DFT results

GFN1-xTB (tight binding) gives ordered Si$_{2.5}$Ge$_{0.5}$N$_{4}$ in Pm (-3% axial strain in the [100] direction) a total energy per atom referenced to zero strain of 6.331 meV per atom and a longitudinal stress in uniaxial tension (+) or compression (−) of -5.664 GPa.